Computed values

Q: What does r2SCAN+rVV10 give for Tl2AgTiF6 in Fm-3m?
A: The electronic density of states near the Fermi level (within about 0.2 eV) is 0.691 states/eV per atom.

Task: estimate the LDA result for TaMoS2Se2 in P3m1 (shear strain of +2.25% between the [1-100] and [11-20] directions).
Answer: electronic density of states near the Fermi level (within about 0.2 eV) 0.441 states/eV per atom